compound, space group, functional, result
KLiH2Te2, Pm, PBE, ΔH_f -0.44 eV atom⁻¹
Ti2ScNaO6, I-42m, BLYP, calculated bandgap energy 2.08 eV